Computed values

## TaW5Mo4 (P4/mmm), -1.5% biaxial strain in the (001) plane
DFT-PBEsol results
reflectance at 589 nm: 58.95 %
refractive index at a wavelength of 589 nm: 3.751
imaginary part of the refractive index at 589 nm: 3.739
refractive index at a wavelength of 193 nm: 1.109
imaginary part of the refractive index at 193 nm: 3.389

## Co5PtAl6 (Cmmm)
DFT (r2SCAN) results
reflectance at 589 nm: 41.80 %
refractive index at a wavelength of 589 nm: 2.753
imaginary part of the refractive index at 589 nm: 2.199
refractive index at a wavelength of 193 nm: 2.383
imaginary part of the refractive index at 193 nm: 2.034

## monoclinic Tl4CdHgTe4 (P2/m)
DFT-PBEsol results
reflectance at 589 nm: 50.92 %
refractive index at a wavelength of 589 nm: 4.702
refractive index at a wavelength of 193 nm: 0.897
imaginary part of the refractive index at 193 nm: 1.738

## cubic ordered V3Ge0.5Sn0.5 (Pm-3), at 6 GPa
DFT (r2SCAN) results
reflectance at 589 nm: 60.34 %
refractive index at a wavelength of 589 nm: 3.536
imaginary part of the refractive index at 589 nm: 3.885
refractive index at a wavelength of 193 nm: 1.778
imaginary part of the refractive index at 193 nm: 2.041

## orthorhombic IrGe (Pnma)
SOGGA results
reflectance at 589 nm: 43.01 %
refractive index at a wavelength of 589 nm: 3.596
imaginary part of the refractive index at 589 nm: 2.029
refractive index at a wavelength of 193 nm: 2.408
imaginary part of the refractive index at 193 nm: 2.559

## hexagonal ordered TiP0.5Sb0.5 (P6_3/mmc), ε_[11-20] = -2%, uniaxial
DFT-PBEsol results
reflectance at 589 nm: 42.69 %
refractive index at a wavelength of 589 nm: 3.101
imaginary part of the refractive index at 589 nm: 2.197
refractive index at a wavelength of 193 nm: 1.700
imaginary part of the refractive index at 193 nm: 2.399

## tetragonal Co9ZnGa2 (P4/mmm)
DFT-PBEsol results
remark: doubtful
reflectance at 589 nm: 63.80 %
imaginary part of the refractive index at 589 nm: 3.884
refractive index at a wavelength of 193 nm: 1.450
imaginary part of the refractive index at 193 nm: 1.913

## WC (F-43m)
DFT (LDA) results
reflectance at 589 nm: 53.14 %
refractive index at a wavelength of 589 nm: 3.592
imaginary part of the refractive index at 589 nm: 3.094
refractive index at a wavelength of 193 nm: 1.422
imaginary part of the refractive index at 193 nm: 2.069

## monoclinic tungsten diarsenide (WAs2) (C2/m)
TM results
reflectance at 589 nm: 47.20 %
refractive index at a wavelength of 589 nm: 4.263
imaginary part of the refractive index at 589 nm: 2.143
refractive index at a wavelength of 193 nm: 1.817
imaginary part of the refractive index at 193 nm: 2.989

## tetragonal Na2PbSiSe4 (I-42m)
DFT-PBEsol results
remark: doubtful: two programs disagree under PBEsol
reflectance at 589 nm: 22.01 %
imaginary part of the refractive index at 589 nm: 1.203

## trigonal Pt2Ni (P-3m1)
SOGGA11 results
reflectance at 589 nm: 72.26 %
refractive index at a wavelength of 589 nm: 2.222
imaginary part of the refractive index at 589 nm: 4.654
refractive index at a wavelength of 193 nm: 1.512
imaginary part of the refractive index at 193 nm: 1.383

## FeRhPt4 (Amm2), on the lattice of FeRhNi4
DFT-PBEsol results
reflectance at 589 nm: 73.25 %
refractive index at a wavelength of 589 nm: 2.946
imaginary part of the refractive index at 589 nm: 5.338
refractive index at a wavelength of 193 nm: 1.155
imaginary part of the refractive index at 193 nm: 2.325